DFT-PBEsol gives HfInSn (space group Cmcm) an elastic Debye temperature of 259.2 K.
DFT-PBEsol predicts that MgMoO4 (space group P21/c) has an elastic Debye temperature of 218.7 K.
MACE-MPA-0 (machine-learned potential) gives MgCa₂SrO₄ (space group Cmmm) an elastic Debye temperature of 561.5 K.
GAM predicts that GaRhS (space group Pmn2₁) has an elastic Debye temperature of 337.2 K.
DFT-PBEsol gives AlIn₅As₆ (space group Pmm2) an elastic Debye temperature of 251.9 K.
DFT (r2SCAN) gives RbGdIn2I6 (space group R3) an elastic Debye temperature of 61.02 K.
DFT-PBEsol predicts that NiCoZr₂ (space group P2₁/m) has an elastic Debye temperature of 290.1 K.
DFT-PBEsol predicts that PdV (space group P4/mmm) has an elastic Debye temperature of 467.4 K.
DFT-PBEsol gives Pd2AlGa (space group P4/mmm) an elastic Debye temperature of 299.7 K.
DFT (r2SCAN) gives Bi₃Sr₂ (space group Immm) an elastic Debye temperature of 158.3 K.
DFT-PBEsol predicts that ordered Al₀.₂₅Sc₀.₂₅In₀.₅N (space group R3̄m) has an elastic Debye temperature of 620.8 K.
DFT-PBEsol gives Ag₄LaCa (space group Imm2) an elastic Debye temperature of 186.4 K.
vdW-DF2 predicts that ordered Al₀.₅In₀.₂₅Ga₀.₂₅As₀.₂₅Sb₀.₇₅ (space group Amm2) has an elastic Debye temperature of 231.5 K.
DFT-PBEsol gives TaAlSn₂O₆ (space group R3̄) an elastic Debye temperature of 425.2 K.
SevenNet-0 (machine-learned potential) predicts that NiGe₂ (nickel digermanide) (space group Pnnm) has an elastic Debye temperature of 236.9 K.
MACE-MPA-0 (machine-learned potential) gives Y₂Ba₂O₅ (space group Ima2) an elastic Debye temperature of 337.2 K.
BEEF-vdW gives In5SnBiSb2Te (space group P1) an elastic Debye temperature of 160.5 K.
DFT-PBEsol predicts that ZnYAlCa (space group P4mm) has an elastic Debye temperature of 327.1 K.
DFT-PBEsol predicts that SrLi₄As₂ (space group R3̄m) has an elastic Debye temperature of 391.6 K.
HISS predicts that Al₄CO₄ (aluminum tetraoxycarbide) (space group I4̄) has an elastic Debye temperature of 729.8 K.
HISS+SOC gives LiSrSb (space group P6̄m2) an elastic Debye temperature of 260.6 K.
DFT-PBEsol predicts that AuRhSc₂ (space group P4/mmm) has an elastic Debye temperature of 267.3 K.
DFT-PBEsol gives ordered Cd₀.₂₅Mg₀.₇₅S₀.₇₅Se₀.₂₅ (space group R3m) an elastic Debye temperature of 271.8 K.
hybrid DFT (HSE06) predicts that In₃AsO₄ (space group P6₃) has an elastic Debye temperature of 172.5 K.
DFT-PBEsol predicts that Zr₄C₃O (space group Cmmm) has an elastic Debye temperature of 689.4 K.
DFT-PBEsol gives ordered MgS₀.₈Te₀.₂ (space group R3m) an elastic Debye temperature of 286.8 K.
PET-OMAD-S (machine-learned potential) gives LaY (space group P4/mmm) an elastic Debye temperature of 142.8 K.
DFT-PBEsol predicts that Ti3Ru (space group Cmcm) has an elastic Debye temperature of 404.1 K.
SevenNet-0 (machine-learned potential) predicts that ordered Ta₃ZnGa₀.₅Al₁.₅ (space group C2) has an elastic Debye temperature of 196.4 K.
PET-MAD-S 1.6 (machine-learned potential) predicts that In6P5Sb (space group C222) has an elastic Debye temperature of 263.4 K.
DFT-PBEsol predicts that AlYSi₂O₇ (space group C2) has an elastic Debye temperature of 645.5 K.
DFT-PBEsol gives BiIn₂WO₈ (space group Cmmm) an elastic Debye temperature of 412.7 K.